Computed values

## CdCu2SiSe3Te [No. 8], (010) slab, 4.1 Å thick layer
HSEsol results
calculated minimum direct energy gap: 2.456 eV

## Ni6MnTa [No. 123]
PBEsol+SOC results
magnetization M: 0.54 Bohr magnetons per atom

## Zn2AgBa [No. 160], (11-20) slab, 11.2 Å thick layer
HSE06 results
work function Φ: 2.94 eV

## WSi5C6 [Pmm2], neutral C vacancy (site 2 of 4), 48-atom cell
BEEF-vdW results
DOS within ~0.4 eV of E_F: 0.233 states/eV per atom

## GaSr2GeN [No. 11]
PBEsol results
compression modulus: 53 GPa

## MgMn2Cl6 [C2/m]
r²SCAN+rVV10 results
remark: not the ground state
average interlayer spacing: 5.822 angstrom

## tetragonal silver indium sulfide, substitutional Hf on the Ag site, site fraction 1/8
r2SCAN results
unit cell dimension a: 5.991 angstrom
unit cell dimension c: 11.28 angstrom
average nearest-neighbor distance at the 4-coordinate dopant site: 2.395 angstrom
change in cell volume per atom: 2.789 %

## SnGe3Si9C [Cm]
r2SCAN results
compression modulus: 89 GPa

## vanadium(III) chloride [No. 148], nanosheet, layer count 1
rev-vdW-DF2 results
DOS within ~0.2 eV of E_F: 0.992 states/eV per atom
degree of spin polarisation around E_F: 100 %
maximum spin magnetic moment on a single atom: 1.843 μB

## Ni5Cu [P4/mmm], (110) surface, 5.2 Å film
PBEsol results
remark: doubtful
magnetization M: 0.58 Bohr magnetons per atom

## Co2AgCu2Al5 [Cm], neutral Al vacancy (6-fold site), 30-atom cell, from the pure elements
r2SCAN results
energy of formation: 2.56 eV

## MoTiW2Se8 [No. 25], substitutional P on the Se site (next to 1 Ti and 2 W), site fraction 1/16
HSE06 results
remark: doubtful: the average over energy may be far from the value at the Fermi level itself, and can even change the other way
DOS within ~0.4 eV of E_F: 0.210 states/eV per atom

## PtCo4Fe3 [No. 139], neutral vacancy on the Co sublattice, 32 atoms per supercell
PBEsol results
displacement d_max of the most displaced host atom: 0.156 angstrom

## InTi2S [No. 160], (11-20) slab, 5.0 Å thick layer
HSE06 results
remark: doubtful: it includes the strain energy of another functional's geometry
specific surface energy: 1.10 J/m^2

## Pb2UTeO8 [No. 14], neutral vacancy on the O sublattice (site 2 of 4), 24 atoms per supercell
HSE06 results
mean outward displacement of first-shell atoms from the defect site: -0.004 angstrom
displacement d_max of the most displaced host atom: 0.244 angstrom

## Zr3RuRh2 [P4/mmm], Pd substituting for Ru, 1 in 4
OFR2 results
remark: doubtful: it includes the strain energy of another functional's geometry
ΔE_sub: 0.30 eV

## TaHfGe [No. 139], substitutional Zr on the Hf site, 10% Zr substitution
PBEsol results
DOS within ~0.4 eV of E_F: 0.468 states/eV per atom

## BaSbO2Cl [No. 63], (100) slab, 11.6 Å thick layer
sX-LDA results
calculated E_gap: 2.45 eV

## A15 Mo3Ge [Pm-3n], Fe substituting for Mo, 1 in 24
PET-OMat-S (machine-learned potential) results
ΔE_sub: 0.86 eV

## ZrFe6Ge4 [No. 166]
PET-OMat-S (machine-learned potential) results
remark: not the ground state
volume per atom: 13.6 A^3/atom

## Mo2SeTe3 [No. 8]
HSE06 results
electron band mass: 0.55 m0

## nickel(III) phosphate [No. 109]
r2SCAN results
heat of formation: -1.58 eV atom⁻¹

## In2Ir3Zr2 [No. 166], neutral vacancy on the Ir sublattice (11-fold site), 28-atom host supercell, chemical potentials taken from the elemental phases
PBEsol results
energy of formation: 1.97 eV

## Cu2UAs2 [No. 164], (11-20) slab, 6.0 Å thick layer
PBEsol results
mean nearest-neighbor separation: 2.445 angstrom
film thickness (nucleus to nucleus): 4.237 angstrom
shortest interatomic distance: 2.320 angstrom